According to rev-vdW-DF2//r2SCAN+rVV10, the reaction O-H* + ZnEt2 → O-ZnEt* + C2H6 (first ligand exchange) on hydroxylated monoclinic ZrO2(-111), with 2.3 terminal OH, 2.3 bridging OH and 2.3 H2O per nm² (1.33 nm² cell) (remark: not checked against measurements) has an E_ads of the unreacted molecule (negative = bound) of -0.57 eV and a reaction energy for the lowest-energy site found, between separated reactants and separated products of -1.56 eV.
At the HSE06-D3(BJ)//r2SCAN+rVV10 with a ωB97M-V cluster correction level, the reaction O-As(NMe2)2* + H2O → O-As(NMe2)(OH)* + HNMe2 (co-reactant's ligand exchange; following O-H* + As(NMe2)3 → O-As(NMe2)2* + HNMe2; the grafted As is bonded to one O of the surface) on α-cristobalite SiO₂(101) at a hydroxyl coverage of 4.9 nm⁻² (one OH per silanol Si) (1.63 nm² cell) (remark: not checked against measurements) shows a binding energy of the reactant to the surface (negative if bound) of -0.73 eV, an energy of reaction ΔE_r (reactants and products both separated) of 0.03 eV and a ΔE_rxn from separated reactants to products still adsorbed on the surface of 0.40 eV.
At the rev-vdW-DF2//r2SCAN+rVV10 level, the reaction PH3(g) + Cl* → PH2* + HCl(g) (exchange with a surface group; the molecule's H atom bonds to the surface group's Cl atom, and the rest of the molecule stays on the surface) at a surface Ga atom on otherwise clean GaP(110) surface (a neighbouring P bears H, 1.25 nm² cell) (remark: not checked against measurements) shows a binding energy of the reactant to the surface (negative if bound) of -1.01 eV, an energy of reaction ΔE_r (reactants and products both separated) of 0.92 eV, a ΔE_rxn from separated reactants to products still adsorbed on the surface of 0.54 eV and a desorption energy E_des of the gaseous product of 0.38 eV.
At the RPBE//r2SCAN+rVV10 level, the ligand transfer F* + SiHCl(CH3)2 → Cl* + SiHF(CH3)2, which hands Cl to a top Cd atom (originally bonded to 7 F) on (111) CdF₂ (1.50 nm² cell) (remark: not checked against measurements) shows an adsorption energy E_ads prior to reaction, with negative values for exothermic adsorption of 0.33 eV, a reaction energy at infinite separation of both reactants and products of -0.86 eV, a reaction energy to the adsorbed products, referenced to the separated reactants, excluding desorption of -0.57 eV and a desorption energy (E_des) of the gas-phase product of -0.29 eV.
At the HSE06-D3(BJ)//r2SCAN+rVV10 level, the reaction Al-N-H* + SiH2I2 → Al-N-SiH2I* + HI (next cycle's ligand exchange; following N-H* + AlMe3 → N-AlMe2* + CH4 and then N-AlMe2* + NH3 → N-AlMe(NH2)* + CH4 and then N-AlMe(NH2)* + NH3 → N-Al(NH2)2* + CH4; the grafted Al is bonded to one N and two NH2 of the surface) on β-Si₃N₄(0001) slab with 6.0 NH₂ and 6.0 NH surface sites per nm² (1.50 nm² cell) (remark: not checked against measurements) shows a binding energy of the reactant to the surface (negative if bound) of -1.90 eV, an energy of reaction ΔE_r (reactants and products both separated) of -0.30 eV, a net energy change from isolated reactants to isolated products at the most favorable site examined of -0.40 eV, a ΔE_rxn from separated reactants to products still adsorbed on the surface of -1.79 eV and a desorption energy E_des of the gaseous product of 1.49 eV.
At the RPBE//r2SCAN+rVV10 level, the etch step (*Si)2SiI2 + I2(g) → (*Si)SiI3 + *SiI (I2 breaking the Si-Si back bond; once the site has reacted with 1 HI) on (111) surface of silicon with every outermost atom terminated by a single hydrogen atom (1.15 nm² cell) (remark: not checked against measurements) shows an adsorption energy ΔE_ads of the unreacted species (more negative = more strongly bound) of 0.03 eV.
According to RPBE//r2SCAN+rVV10, the ligand transfer F* + NbCl5 → Cl* + NbFCl4, which hands Cl to the added Zr atom (originally bonded to 6 F) on β-ZrF₄(100) plus one ZrF₄ formula unit (1.54 nm² cell) (remark: not checked against measurements) has an adsorption energy E_ads prior to reaction, with negative values for exothermic adsorption of 1.12 eV, a reaction energy at infinite separation of both reactants and products of 0.10 eV, a reaction energy to the adsorbed products, referenced to the separated reactants, excluding desorption of 0.29 eV and a desorption energy (E_des) of the gas-phase product of -0.19 eV.
At the rev-vdW-DF2//r2SCAN+rVV10 level, the etch step (*Si)GeH3 + H(g) → *Si• + GeH4(g) (H• breaking the last Ge-Si back bond, from the Ge side; once the site has reacted with 2 H2) on Si₀.₅Ge₀.₅(100)-2×1 with one H saturating the dangling bond of each dimer atom (at a site with one Ge that starts bonded to H at 1.53, H at 1.53, H at 1.54 and Si at 2.40 Å, whose 2.40 Å bond breaks, 1.22 nm² cell) (remark: not checked against measurements; one random arrangement of the alloy) shows an adsorption energy ΔE_ads of the unreacted species (more negative = more strongly bound) of -0.10 eV.
At the rev-vdW-DF2//r2SCAN+rVV10 level, the reaction O-H* + BCl3 → O-BCl2* + HCl (first ligand exchange) on hydroxylated monoclinic HfO2(-111), with 2.3 terminal OH, 2.3 bridging OH and 2.3 H2O per nm² (1.31 nm² cell) (remark: not checked against measurements; includes a rearrangement of the surface; other bonds change too) shows a binding energy of the reactant to the surface (negative if bound) of -1.97 eV.
At the RPBE//r2SCAN+rVV10 level, the reaction As(CH3)3(g) → As(CH3)2* + CH3* (dissociative adsorption; As(CH3)2 goes to the Sb atom and CH3 to the Ga atom) at two bonded surface atoms (bare Ga and bare Sb) on clean GaSb(110) (1.58 nm² cell) (remark: not checked against measurements) shows an E_ads of the unreacted molecule (negative = bound) of -0.12 eV and a reaction energy ΔE, separated reactants → product, at the most favorable site found of -0.03 eV.
According to r2SCAN+rVV10, the reaction Ga(CH3)3(g) → Ga(CH3)2* + CH3* (dissociative adsorption; Ga(CH3)2 goes to the Ge atom and CH3 to the Sn atom) at neighbouring atoms of two dimers in one row (bare Ge and bare Sn) on otherwise H-covered Ge(001)-2×1 (2.56 nm² cell) (remark: not checked against measurements) has an E_ads of the unreacted molecule (negative = bound) of -0.75 eV and a reaction energy relative to the separated reactants of -1.95 eV.
According to rev-vdW-DF2//r2SCAN+rVV10, the reaction H2(g) + CH3* → H* + CH4(g) (exchange with a surface group; the molecule's H atom bonds to the surface group's C atom, and the rest of the molecule stays on the surface) at a surface In atom on otherwise clean InN(10-10) (a neighbouring N bears H, 1.61 nm² cell) (remark: not checked against measurements) has an E_ads of the unreacted molecule (negative = bound) of -0.10 eV, an E_rxn (separated products vs. separated reactants) of 0.10 eV, a reaction energy to the adsorbed product state, referenced to the separated reactants, before desorption of -0.13 eV and an E_des of the gaseous product of 0.24 eV.
According to rev-vdW-DF2//r2SCAN+rVV10, the etch step SF6(g) → 2 F (each on 2 Ru) + SF4 (on 1 Ru), where the SF4 is held only through its F, with no bond from its S to the surface (SF6 breaking its S-F bond) on bare Ru(101̄0) surface (0.92 nm² cell) (remark: not checked against measurements; its electronic state is in doubt; r2SCAN+rVV10's magnetism here may be an artefact) has an adsorption energy E_ads prior to reaction, with negative values for exothermic adsorption of -0.20 eV and a reaction energy from the separated reactants to the product of -3.38 eV.
According to ωB97M-V//r2SCAN+rVV10, the reaction O-GaEt2* + O3 → O-GaEt(OOOEt)* (oxidant's insertion; following O-H* + GaEt3 → O-GaEt2* + C2H6; the grafted Ga is bonded to one O and one OH of the surface) on hydroxylated β-Ga₂O₃(010) with 5.8 terminal and 5.8 bridging OH/nm² (1.37 nm² cell) (remark: not checked against measurements; an electron probably moves on adsorption; its electronic state is in doubt; the surface has already gained unpaired spins) has an E_ads of the unreacted molecule (negative = bound) of -1.26 eV.
At the HSE06-D3(BJ)//r2SCAN+rVV10 level, the ligand transfer O* + COF2 → O-COF* + F*, which hands F to a top Mg atom (originally bonded to 5 O) on bare MgO(100) (1.41 nm² cell) (remark: not checked against measurements) shows an adsorption energy E_ads prior to reaction, with negative values for exothermic adsorption of -1.44 eV and a reaction energy from the separated reactants to the product of -0.75 eV.
At the HSE06-D3(BJ)//r2SCAN+rVV10 level, the reaction N2H4 → NHNH2* + H* (dissociative adsorption) on GaN(101̄0) surface without adsorbates (0.99 nm² cell) (remark: not checked against measurements) shows an E_ads of the unreacted molecule (negative = bound) of -2.07 eV, a reaction energy relative to the separated reactants of -2.57 eV and a reaction energy ΔE, separated reactants → product, at the most favorable site found of -3.09 eV.
At the r2SCAN+rVV10 level, the reaction C3H8(g) → CH(CH3)2* + H* (dissociative adsorption; CH(CH3)2 goes to the Al adatom and H to the N rest atom) at an adatom and the nearest rest atom (bare Al and bare N) on clean AlN(000-1)-2×2 with Al adatoms (1.00 nm² cell) (remark: not checked against measurements) shows an E_ads of the unreacted molecule (negative = bound) of -0.67 eV and a reaction energy relative to the separated reactants of -2.30 eV.
At the HSE06-D3(BJ)//r2SCAN+rVV10 level, the reaction CBr4(g) → CBr3* + Br* (dissociative adsorption; CBr3 goes to the P atom and Br to the In atom) at two bonded surface atoms (bare In and bare P) on clean InP(111)A-2×2 (1.80 nm² cell) (remark: not checked against measurements) shows an E_ads of the unreacted molecule (negative = bound) of -0.73 eV and a reaction energy relative to the separated reactants of -1.52 eV.
At the rev-vdW-DF2//r2SCAN+rVV10 level, the ligand transfer F* + BFCl2 → Cl* + BF2Cl, which hands Cl to a top Zn atom (originally bonded to 4 F and 1 O) on fluorinated wurtzite ZnO(10-10), with 11.9 F per nm² (1.34 nm² cell) (remark: not checked against measurements; the surface is metastable, as it has a lower form) shows an adsorption energy E_ads prior to reaction, with negative values for exothermic adsorption of -0.86 eV, a reaction energy at infinite separation of both reactants and products of -1.11 eV, a reaction energy to the adsorbed products, referenced to the separated reactants, excluding desorption of -1.83 eV and a desorption energy (E_des) of the gas-phase product of 0.72 eV.
At the RPBE//r2SCAN+rVV10 level, the etch step F(g) → F (on the site's own C), with the surface's C-C parted (the first reaction of F• near the C-C back bond of (*C)2(*CF)CF) on F-saturated diamond(100)-(2×1) dimer rows, one F per dimer atom (1.01 nm² cell) (remark: not checked against measurements) shows an adsorption energy E_ads prior to reaction, with negative values for exothermic adsorption of -0.02 eV and a reaction energy from the separated reactants to the product of 2.17 eV.
According to rev-vdW-DF2//r2SCAN+rVV10, the reaction Ti(NMe2)4 → Ti(NMe2)3* + NMe2* (dissociative adsorption) on bare Co(0001) surface (0.84 nm² cell) (remark: not checked against measurements) has an E_ads of the unreacted molecule (negative = bound) of -1.77 eV, a reaction energy relative to the separated reactants of -1.68 eV and a reaction energy ΔE, separated reactants → product, at the most favorable site found of -1.83 eV.
According to HSE06-D3(BJ)//r2SCAN+rVV10 with a ωB97M-V cluster correction, the etch step (*Ge)3GeI + I2(g) → (*Ge)2GeI2 + *GeI (I2 breaking the Ge-Ge back bond) on mono-H-terminated Ge(111), one H per top-layer Ge (1.25 nm² cell) (remark: not checked against measurements) has an adsorption energy E_ads prior to reaction, with negative values for exothermic adsorption of -0.36 eV.
At the RPBE//r2SCAN+rVV10 level, the reaction PH3(g) + Cl* → PH2* + HCl(g) (exchange with a surface group; the molecule's H atom bonds to the surface group's Cl atom, and the rest of the molecule stays on the surface) at a surface Ga atom on otherwise clean GaAs(111)A-2×2 (a neighbouring As bears H, 1.66 nm² cell) (remark: not checked against measurements) shows an E_ads of the unreacted molecule (negative = bound) of -0.16 eV, an E_rxn (separated products vs. separated reactants) of 1.19 eV, a reaction energy to the adsorbed product state, referenced to the separated reactants, before desorption of 1.20 eV and an E_des of the gaseous product of 0.00 eV.
At the HSE06-D3(BJ)//r2SCAN+rVV10 level, the ligand transfer Cl* + Hacac → acac* + HCl, which hands acac to a top La atom (originally bonded to 8 Cl) on (101̄0) LaCl₃ (1.96 nm² cell) (remark: not checked against measurements) shows an adsorption energy E_ads prior to reaction, with negative values for exothermic adsorption of -1.35 eV, a reaction energy at infinite separation of both reactants and products of -0.26 eV, a reaction energy to the adsorbed products, referenced to the separated reactants, excluding desorption of -0.56 eV and a desorption energy (E_des) of the gas-phase product of 0.30 eV.
According to r2SCAN+rVV10, the etch step *AlCl2 + HCl(g) → *AlCl2-Cl + H (on 1 O) (HCl splitting its H-Cl bond; once the site has reacted with 2 HCl) on pristine amorphous Al₂O₃ (at a site with one Al that starts bonded to O at 1.84, O at 1.87, O at 1.90, Cl at 2.12 and Cl at 2.39 Å, 1.11 nm² cell) (remark: not checked against measurements; one patch of a glass that a learned potential made) has an adsorption energy ΔE_ads of the unreacted species (more negative = more strongly bound) of -0.78 eV and a reaction energy from separated reactants to product of -0.81 eV.
According to rev-vdW-DF2//r2SCAN+rVV10, the etch step CF4(g) → CF3 (on 3 W) + F (on 1 W) (CF4 breaking its C-F bond) on unpassivated WC(0001) terminated by W (0.88 nm² cell) (remark: not checked against measurements) has an adsorption energy E_ads prior to reaction, with negative values for exothermic adsorption of -0.14 eV, a reaction energy from the separated reactants to the product of -1.32 eV and a reaction energy of the same dissociation from separated reactants to the lowest-energy product found (bonding may differ from the equation) of -1.59 eV.
At the rev-vdW-DF2//r2SCAN+rVV10 level, the ligand transfer F* + SiCl(CH3)3 → Cl* + SiF(CH3)3, which hands Cl to a top Al atom (originally bonded to 5 F) on α-AlF3(01-12) at its fivefold site (1.92 nm² cell) (remark: not checked against measurements) shows an adsorption energy E_ads prior to reaction, with negative values for exothermic adsorption of -0.98 eV and a reaction energy to the adsorbed products, referenced to the separated reactants, excluding desorption of -0.92 eV.
According to r2SCAN+rVV10, the reaction H2S → SH* + H* (dissociative adsorption) on bare m-WO₃(001) (1.08 nm² cell) (remark: not checked against measurements) has an E_ads of the unreacted molecule (negative = bound) of -0.88 eV and a reaction energy relative to the separated reactants of 0.06 eV.
According to HSE06-D3(BJ)//r2SCAN+rVV10, the reaction O-H* + TiCl4 → O-TiCl3* + HCl (first ligand exchange) on rutile SnO₂(110), hydroxylated with 4.7 terminal OH/nm² and 4.7 bridging OH/nm² (1.29 nm² cell) (remark: not checked against measurements; sensitive to the slab's thickness) has an E_ads of the unreacted molecule (negative = bound) of -1.23 eV, an E_rxn (separated products vs. separated reactants) of -0.78 eV and a reaction energy to the adsorbed product state, referenced to the separated reactants, before desorption of -0.75 eV.
At the rev-vdW-DF2//r2SCAN+rVV10 level, the reaction AsH3(g) + CH3* → AsH2* + CH4(g) (exchange with a surface group; the molecule's H atom bonds to the surface group's C atom, and the rest of the molecule stays on the surface) at a surface Al atom on otherwise clean AlSb(110) (a neighbouring Sb bears H, 1.61 nm² cell) (remark: not checked against measurements) shows an E_ads of the unreacted molecule (negative = bound) of -0.72 eV, an E_rxn (separated products vs. separated reactants) of -0.77 eV, a reaction energy to the adsorbed product state, referenced to the separated reactants, before desorption of -0.95 eV and an E_des of the gaseous product of 0.18 eV.
According to HSE06-D3(BJ)//r2SCAN+rVV10, the ligand transfer F* + SOCl2 → Cl* + SOFCl, which hands Cl to a top Mg atom (originally bonded to 5 F) on MgF2(110) (1.58 nm² cell) (remark: not checked against measurements) has an adsorption energy E_ads prior to reaction, with negative values for exothermic adsorption of -1.11 eV, a reaction energy to the adsorbed products, referenced to the separated reactants, excluding desorption of 0.00 eV and an energy of the separated products relative to the separated reactants, in the most stable surface configuration found of 0.70 eV.
At the r2SCAN+rVV10 level, the etch step (*N)(*O)2Si(OH) + H2O(g) → (*N)(*O)Si(OH)2 + *OH (H2O breaking the Si-O back bond, with a neighbouring group of the surface as the proton's relay) on a-Si₂N₂O slab carrying 1.7 NH₂, 3.4 OH and 3.4 NH per nm² of surface (at the Si that starts bonded to O at 1.62, O at 1.63, O at 1.63 and N at 1.71 Å, whose 1.63 Å bond breaks, 1.18 nm² cell) (remark: not checked against measurements; one patch of a glass that a learned potential made; one site of one small amorphous model; the surface is metastable, as it has a lower form) shows an adsorption energy ΔE_ads of the unreacted species (more negative = more strongly bound) of -0.96 eV and a ΔE_rxn (separated reactants → product, best site found) of -0.34 eV.